Simulation summary

Formula  System  Method  Remark  Result
TiN(111), with a full layer of O in the places of the next N, and H on one O in three  reaction Ru(tmm)(CO)3 → Ru(tmm)(CO)2* + CO (Ru(tmm)(CO)3 = tricarbonyl(trimethylenemethane)ruthenium) at a full inhibitor layer of 3-hexyne (bound by hexyne + H* → C6H11*; 3.1 per nm²), less one molecule per cell,, 1.62 nm² cell, gas at 10 Pa  transition-state theory on optB88-vdW//r2SCAN+rVV10  not checked against measurements; a spectator ligand has slipped on or left its metal; from a constrained structure, not a true saddle; the true top may be higher; with estimated vibrations  activation energy of the reaction from the adsorbed state, from the local Arrhenius slope at 250 °C 2.88 eV; log10 of the surface reaction rate constant relative to the adsorbed state, k in s⁻¹, T = 250 °C -14.4; log10 γ (γ = reaction probability per collision) at 250 °C -27.4
amorphous SiO2 with 4.1 OH per nm²  reaction Co(CO)3(NO) → Co(CO)2(NO)* + CO at a full inhibitor layer of (dimethylamino)trimethylsilane (bound by SiMe3(NMe2) + H* → SiC3H9* + C2H7N; 2.8 per nm²), 1.45 nm² cell, gas at 10 Pa  transition-state theory on optB88-vdW//r2SCAN+rVV10  not checked against measurements; one patch of a glass that a learned potential made; the slab has a lower form; with estimated vibrations  activation energy of the reaction from the adsorbed state, from the local Arrhenius slope at 250 °C 1.51 eV; log10 of the surface reaction rate constant relative to the adsorbed state, k in s⁻¹, T = 250 °C -1.0; log10 k$_{r}$ (reverse reaction, k$_{r}$ in s⁻¹) at 250 °C 11.5; log10 γ (γ = reaction probability per collision) at 250 °C -12.7
chlorinated monoclinic HfO2(-111), with 2.3 terminal Cl and 6.9 bridging Cl per nm²  reaction Cl* + MoF6 → F* + MoF5Cl, 1.31 nm² cell, gas at 10 Pa  transition-state theory on HSE06-D3(BJ)//r2SCAN+rVV10  r2SCAN+rVV10 missed its lab check on sticking probabilities; includes the strain of a crowded layer; the saddle covers only part of the step  activation energy of the reaction from the adsorbed state, from the local Arrhenius slope at 250 °C 0.89 eV; log10 of the surface reaction rate constant relative to the adsorbed state, k in s⁻¹, T = 250 °C 1.7; log10 k$_{r}$ (reverse reaction, k$_{r}$ in s⁻¹) at 250 °C 2.5; log10 γ (γ = reaction probability per collision) at 250 °C -10.6
W(110) with a (2×1) array of threefold-coordinated O adatoms at a coverage of 0.5 ML  reaction [C4H9S]* + HfCl4 → Cl* + [C4H9S]HfCl3 at a full inhibitor layer of butanethiol (bound by BuSH → C4H9S* + ½ H2; 5.3 per nm²), 1.70 nm² cell, gas at 10 Pa  transition-state theory on optB88-vdW//r2SCAN+rVV10  not checked against measurements; from a constrained structure, not a true saddle; with estimated vibrations  activation energy of the reaction from the adsorbed state, from the local Arrhenius slope at 250 °C 3.98 eV; log10 of the surface reaction rate constant relative to the adsorbed state, k in s⁻¹, T = 250 °C -26.0; log10 γ (γ = reaction probability per collision) at 250 °C -38.6
Ru(0001) with a (2×2) overlayer of 0.25 ML O in hcp hollow sites  reaction [C4H9S]* + MoO2Cl2 → Cl* + [C4H9S]MoO2Cl at a full inhibitor layer of butanethiol (bound by BuSH → C4H9S* + ½ H2; 5.7 per nm²), less one molecule per cell,, 1.76 nm² cell, gas at 10 Pa  transition-state theory on optB88-vdW//r2SCAN+rVV10  not checked against measurements; from a constrained structure, not a true saddle; the reference layer relaxed to a lower form; the top may be a constrained point on the way into the layer; with estimated vibrations  activation energy of the reaction from the adsorbed state, from the local Arrhenius slope at 400 °C 0.69 eV; log10 of the surface reaction rate constant relative to the adsorbed state, k in s⁻¹, T = 400 °C 7.7; log10 k$_{r}$ (reverse reaction, k$_{r}$ in s⁻¹) at 400 °C 11.3; log10 γ (γ = reaction probability per collision) at 400 °C -8.8
bare Cu(111) surface  reaction [C4H11O3Si]H* + HfCp(NMe2)3 → [C4H11O3Si]Hf(C5H5)(NMe2)2* + HNMe2 (HfCp(NMe2)3 = (cyclopentadienyl)tris(dimethylamido)hafnium) at a full inhibitor layer of butyltrihydroxysilane (bound by Si(nBu)(OH)3 → SiC4H11O3* + ½ H2; 5.4 per nm²), less one molecule per cell,, 1.48 nm² cell, gas at 10 Pa  transition-state theory on rev-vdW-DF2//r2SCAN+rVV10  not checked against measurements; from a constrained structure, not a true saddle; the reference layer relaxed to a lower form; with estimated vibrations  activation energy of the reaction from the adsorbed state, from the local Arrhenius slope at 250 °C 2.71 eV; log10 of the surface reaction rate constant relative to the adsorbed state, k in s⁻¹, T = 250 °C -13.4; log10 γ (γ = reaction probability per collision) at 250 °C -28.7